Calculated properties

clean (0001) surface of ruthenium, reaction [C2H2N3]H* + Ru(EtCp)2 → [C2H2N3]Ru(EtCp)* + EtCpH (Ru(EtCp)2 = bis(ethylcyclopentadienyl)ruthenium) at a full inhibitor layer of 1,2,4-triazole (bound by triazole → C2H3N3*; 3.8 per nm²), supercell area 1.57 nm², p_gas = 10 Pa
functional: transition-state theory on rev-vdW-DF2//r²SCAN+rVV10
remark: not checked against measurements; with estimated vibrations
base-10 logarithm of the unimolecular rate constant from the adsorbed state in s⁻¹ at 250 °C: -8.3

a-SiO2 (4.1 OH/nm²), reaction O-[C8H11O2Si]* + Hf(NMe2)4 → O-Hf(NMe2)3* + [C8H11O2Si]NMe2 (Hf(NMe2)4 = tetrakis(dimethylamido)hafnium) at a full inhibitor layer of trimethoxy(phenyl)silane (bound by SiPh(OMe)3 + H* → SiC8H11O2* + CH4O; 2.1 per nm²), supercell area 1.45 nm², p_gas = 10 Pa
functional: transition-state theory on ωB97M-V//r²SCAN+rVV10
remark: not checked against measurements; one patch of a glass that a learned potential made; the slab has a lower form; with estimated vibrations
base-10 logarithm of the unimolecular rate constant from the adsorbed state in s⁻¹ at 250 °C: -1.0

a-Al2O3 (7.2 OH/nm²), reaction O-H* + Mo(PhEt)2 → O-Mo(PhEt)(PhEt·H)* (Mo(PhEt)2 = bis(ethylbenzene)molybdenum) at a full inhibitor layer of bis(dimethylamino)dimethylsilane (bound by SiMe2(NMe2)2 + H* → SiC4H12N* + C2H7N; 1.8 per nm²), supercell area 1.11 nm², p_gas = 10 Pa
functional: transition-state theory on rev-vdW-DF2//r²SCAN+rVV10
remark: not checked against measurements; a spectator ligand has slipped on or left its metal; an unconfirmed saddle; crowded by its periodic images; one patch of a glass that a learned potential made; the slab has a lower form; with estimated vibrations
base-10 logarithm of the unimolecular rate constant from the adsorbed state in s⁻¹ at 250 °C: -18.1

a-Si3N4 with 4.3 NH2/nm² and 4.3 NH/nm², reaction MoOF4 → MoOF3* + F* at a full inhibitor layer of acetylacetone (enol) (bound by Hacac + NH2* → C5H7O2* + NH3; 3.4 per nm²), less one molecule per cell,, supercell area 1.16 nm², p_gas = 10 Pa
functional: transition-state theory on rev-vdW-DF2//r²SCAN+rVV10
remark: not checked against measurements; an unconfirmed saddle; its edge-sharing tetrahedra may be unusually reactive; one patch of a glass that a learned potential made; other bonds change too; the slab has a lower form; with estimated vibrations
base-10 logarithm of the unimolecular rate constant from the adsorbed state in s⁻¹ at 400 °C: -4.4